Calculated properties

BaAu2 in P6/mmm, #191 by r2SCAN meta-GGA -> elastic constant (C11) 94.1 GPa, elastic constant (C12) 64.7 GPa, elastic constant (C13) 33.3 GPa, elastic constant (C33) 51.9 GPa, elastic constant (C44) 21.6 GPa
CaLaRh2Ga4 in Amm2, #38 by r2SCAN meta-GGA -> elastic constant (C11) 102 GPa, elastic constant (C12) 99.1 GPa, elastic constant (C13) 45.1 GPa, elastic constant (C22) 152 GPa, elastic constant (C23) 55.1 GPa, elastic constant (C33) 86.6 GPa